Within r2SCAN meta-GGA, NaLa12Sn2VO24 in R3, No. 146 is found to have a net moment of 0.00 μB/atom.

Within r2SCAN meta-GGA, Ir5Si4 in P2/m, No. 10 is found to have a net moment of 0.00 μB/atom.